Simulation summary

Li3N-type sodium nitride, O substitutional on N, 8.33% O; r²SCAN; lattice constant a: 4.397 Å; lattice constant c: 4.728 Å; mean distance from the doped site to its 8 nearest neighbours: 2.502 Å; change in volume per atom: -0.134 %
hexagonal ordered W$_{0.5}$Mo$_{0.5}$STe in P$\bar{6}$m2, Ta substitutional on Mo, 1 in 4; PBE+D3(BJ); lattice constant a: 3.318 Å; lattice constant c: 12.82 Å; mean distance from the doped site to its 6 nearest neighbours: 2.467 Å; change in volume per atom: 0.248 %
cubic LiAlC in F$\bar{4}$3m; GGA-PBEsol (remark: doubtful); lattice constant a: 4.892 Å; mean distance to the nearest neighbour: 2.118 Å
hexagonal molybdenum phosphide in P6$_{3}$/mmc; GGA-PBEsol; lattice constant a: 3.200 Å; lattice constant c: 12.73 Å; density: 7.468 g/cm³; mean distance to the nearest neighbour: 2.434 Å; shortest distance between two atoms: 2.430 Å [observed: MoP (P-6m2): density = 7.34 g/cm³]
monoclinic Hf$_{4}$AuCu in C2/m; GGA-PBE; lattice constant a: 11.88 Å; lattice constant b: 3.219 Å; lattice constant c: 6.433 Å; density: 13.66 g/cm³; mean distance to the nearest neighbour: 2.903 Å; β of the conventional cell: 105.6 °
orthorhombic WIr$_{3}$O$_{8}$ in Cmmm; GGA-PBE; lattice constant a: 6.481 Å; lattice constant b: 6.549 Å; lattice constant c: 6.330 Å
monoclinic YSc$_{2}$AlN$_{4}$ in C2/m, under +1% of biaxial strain in the (100) plane ({0001} on the underlying hexagonal axes); GGA-PBE; lattice constant a: 10.58 Å; lattice constant b: 3.231 Å; lattice constant c: 5.647 Å
tetragonal Ba$_{2}$NbTiO$_{6}$ in P4/mmm, La substitutional on Ba, 12.5% La; GGA-PBE; lattice constant a: 4.075 Å; lattice constant c: 8.145 Å; mean distance from the doped site to its 12 nearest neighbours: 2.827 Å; change in volume per atom: -0.487 %
triclinic In$_{3}$GaAl$_{2}$N$_{6}$ in P1, C substitutional on N (site 2 of 6), 1 in 12; r²SCAN; lattice constant a: 3.287 Å; lattice constant b: 5.414 Å; lattice constant c: 8.988 Å; mean distance from the doped site to its nearest neighbour: 1.924 Å; change in volume per atom: 0.835 %
TaNbCN in P3m1, O substituting for N, 11.1% O; r²SCAN; lattice constant a: 2.997 Å; lattice constant c: 5.745 Å; mean distance from the doped site to its 6 nearest neighbours: 2.290 Å; change in volume per atom: 0.081 %
zinc-blende scandium nitride, S substitutional on N, 1 in 16; GGA-PBE; lattice constant a: 4.946 Å; mean distance from the doped site to its 4 nearest neighbours: 2.465 Å; change in volume per atom: 3.197 %
monoclinic TiTaVN$_{3}$ in C2; r²SCAN; lattice constant a: 5.213 Å; lattice constant b: 9.095 Å; lattice constant c: 3.011 Å; density: 9.168 g/cm³; mean distance to the nearest neighbour: 2.103 Å; mean distance from Ta to its 6 nearest neighbours: 2.145 Å